Calculated properties

crystal & space group & system & theory & mean transverse strain [%] \\
\hline
TiHfCN & R3m & +3% uniaxial strain along [0001] & PBEsol & -0.641 \\